First-principles data

Q: What does HSEsol give for In2AlN3 in P-3m1, trigonal (+2.4% biaxial strain in the (0001) plane)?
A: The computed smallest valence-to-conduction band gap at the same k-point is 2.030 eV.